Computed values

Q: What does PBE give for rhombohedral AgNi (space group R-3m)?
A: The volume is 14.4 Å³ per atom.